Computed values

## Cu1 Ir1 Sr6 (C2/m)
r²SCAN+rVV10 results
formation energy from the elements: -0.06 eV atom⁻¹

## Nb2 Pt1 Ru1 Sn2 (001) surface (I-42d), outermost layer RuPt, subsurface Nb2Sn2, from the bulk band edges
HSE06 results
valence band maximum below the vacuum level: 4.76 eV

## Mn2 O5 Sr2 (100) surface (Pbam), outermost layer O (out of SrO), subsurface Mn, Sr (out of SrO) and O
r²SCAN+U results
energy of occupied surface states above the valence band maximum: 0.32 eV
E_CBM − ESS (lowest unoccupied surface state): 0.76 eV
average surface stress (fxx + fyy)/2 (positive in tension): 0.9 N/m

## cobalt hexafluorozirconate (01-12) surface (R-3m), outermost layer half a plane of F, subsurface CoZrF4, from the bulk band edges
r²SCAN+U results
valence band maximum below the vacuum level: 8.04 eV

## Al4 O7 Sn1 (Pmn21), O_i, in the growth environment that most promotes this defect
r²SCAN with HSE06 band edges results
formation energy with the Fermi level at midgap: 2.97 eV

## tetragonal strontium stannate (100) surface (I4/mcm), outermost layer O, subsurface SrSnO
r²SCAN results
O surface-atom displacement along the outward normal, referenced to the slab center: -0.06 Å

## Eu1 Sn1 (Cmcm)
r²SCAN results
computed band gap Eg: 0.00 eV

## CaCu2S2 (P-3m1), F on S's site, in the growth that favours it most
r²SCAN with HSE06 band edges results
formation energy (charge +1, Fermi level at VBM): 0.67 eV
formation energy (charge 0, Fermi level at VBM): 2.62 eV
formation energy (charge -1, Fermi level at VBM): 4.15 eV